Calculated properties

At the r2SCAN+rVV10//rev-vdW-DF2 level, the formation of solid Rh and gaseous 9 CO₂ + 37/6 H₂ + 4/3 H₂O from gas-phase Rh(CH₂CHCH₂)₃ + 29/3 O₂ (remark: this method missed its lab check, putting depositions too far uphill) shows a reaction energy without zero-point or thermal corrections of -38.59 eV, a ΔG at 200 °C with each gas at 1 bar of -42.49 eV, a ΔG at 300 °C with each gas at 1 bar of -43.13 eV and a ΔG at 400 °C with each gas at 1 bar of -43.80 eV.
According to optB88-vdW//rev-vdW-DF2, MoCl₄(g) + 2 CH₃CH(CH₃)OH(g) → Mo(s) + 2 CH₃C(CH₃)O(g) + 4 HCl(g) (remark: this method missed its lab check, putting depositions too far uphill) has a reaction energy without zero-point or thermal corrections of 2.18 eV, a ΔG at 200 °C with each gas at 1 bar of -0.27 eV, a ΔG at 300 °C with each gas at 1 bar of -0.69 eV and a ΔG at 400 °C with each gas at 1 bar of -1.11 eV.
At the r2SCAN+rVV10//rev-vdW-DF2 level, the reaction Ru(acac)2(CO)2(g) + 2 CH3CH2OH(g) → Ru(s) + 2 CH3CHO(g) + 9/2 C2H4(g) + 3 CO2(g) (acac: acetylacetonate) (remark: this method missed its lab check, putting depositions too far uphill) shows a reaction energy without zero-point or thermal corrections of 4.60 eV, a ΔG at 200 °C with each gas at 1 bar of -0.69 eV, a ΔG at 300 °C with each gas at 1 bar of -1.68 eV and a ΔG at 400 °C with each gas at 1 bar of -2.65 eV.
At the RPBE//rev-vdW-DF2 level, the reaction MoOCl4(g) + 11/4 SiH3CH3(g) → MoSi2(s) + 3/4 SiCl4(g) + CO(g) + 17/4 H2(g) + 7/4 CH4(g) + HCl(g) (remark: this method missed its lab check, putting depositions too far uphill) shows a reaction energy without zero-point or thermal corrections of -0.95 eV, a ΔG at 200 °C with each gas at 1 bar of -3.84 eV, a ΔG at 300 °C with each gas at 1 bar of -4.37 eV and a ΔG at 400 °C with each gas at 1 bar of -4.91 eV.
According to r2SCAN+rVV10//rev-vdW-DF2, the reaction Ir(MeCp)(chd)(g) + 63/4 O2(g) → Ir(s) + 12 CO2(g) + 15/2 H2O(g) (chd: 1,3-cyclohexadiene) (remark: this method missed its lab check, putting depositions too far uphill) has a reaction energy without zero-point or thermal corrections of -65.55 eV, a ΔG at 200 °C with each gas at 1 bar of -66.78 eV, a ΔG at 300 °C with each gas at 1 bar of -67.12 eV and a ΔG at 400 °C with each gas at 1 bar of -67.47 eV.
At the r2SCAN+rVV10//rev-vdW-DF2 level, the reaction 3 Ni2Si(s) + Ni(PF3)4(g) → 1/3 Ni5P4(s) + 8/3 Ni2P(s) + 3 SiF4(g) (remark: this method missed its lab check, putting depositions too far uphill) shows a reaction energy without zero-point or thermal corrections of -9.06 eV, a ΔG at 200 °C with each gas at 1 bar of -10.42 eV, a ΔG at 300 °C with each gas at 1 bar of -10.67 eV and a ΔG at 400 °C with each gas at 1 bar of -10.92 eV.
At the optB88-vdW//rev-vdW-DF2 level, the reaction Ru(Me-amd)2(CO)2(g) + SiH3N(CH3)2(g) → RuSi(s) + 2 CH3NCCH2(g) + CH3NCH2(g) + 2 HCN(g) + 2 CO(g) + 5 H2(g) (Me-amd: N,N'-dimethylacetamidinate) (remark: this method missed its lab check, putting depositions too far uphill) shows a reaction energy without zero-point or thermal corrections of 9.15 eV, a ΔG at 200 °C with each gas at 1 bar of 1.14 eV, a ΔG at 300 °C with each gas at 1 bar of -0.25 eV and a ΔG at 400 °C with each gas at 1 bar of -1.65 eV.
According to rev-vdW-DF2, the reaction WCl5(g) + 3/2 Si3H8(g) → WSi2(s) + 5/2 SiCl2(g) + 6 H2(g) (remark: this method missed its lab check, putting depositions too far uphill) has a reaction energy without zero-point or thermal corrections of -1.39 eV, a ΔG at 200 °C with each gas at 1 bar of -4.93 eV, a ΔG at 300 °C with each gas at 1 bar of -5.58 eV and a ΔG at 400 °C with each gas at 1 bar of -6.25 eV.
According to r2SCAN+rVV10//rev-vdW-DF2, the reaction Co(acac)3(g) + 2 SiH4(g) → CoSi2(s) + 2 CH3CCH(g) + 3 CH2CO(g) + 3 CO(g) + 15/2 H2(g) (acac: acetylacetonate) (remark: this method missed its lab check, putting depositions too far uphill) has a reaction energy without zero-point or thermal corrections of 13.39 eV, a ΔG at 200 °C with each gas at 1 bar of 2.96 eV, a ΔG at 300 °C with each gas at 1 bar of 1.12 eV and a ΔG at 400 °C with each gas at 1 bar of -0.73 eV.
According to optB88-vdW//rev-vdW-DF2, the reaction Ni(iPr-dad)2(g) + 4 SiH3Cl(g) → NiSi2(s) + iPr-dad(g) + CH3CHCH2(g) + CH2CCH2(g) + 2 SiCl2(g) + 2 HCN(g) + 8 H2(g) (iPr-dad: 1,4-diisopropyl-1,4-diazabutadiene) (remark: this method missed its lab check, putting depositions too far uphill) has a reaction energy without zero-point or thermal corrections of 7.94 eV, a ΔG at 200 °C with each gas at 1 bar of -0.05 eV, a ΔG at 300 °C with each gas at 1 bar of -1.48 eV and a ΔG at 400 °C with each gas at 1 bar of -2.92 eV.
At the r2SCAN+rVV10//rev-vdW-DF2 level, the reaction ScCp3(g) + 6 Al(CH3)3(g) → Al3Sc(s) + 3 AlCp(g) + 18 CH3(g) (remark: this method missed its lab check, putting depositions too far uphill) shows a reaction energy without zero-point or thermal corrections of 33.76 eV, a ΔG at 200 °C with each gas at 1 bar of 23.15 eV, a ΔG at 300 °C with each gas at 1 bar of 21.28 eV and a ΔG at 400 °C with each gas at 1 bar of 19.44 eV.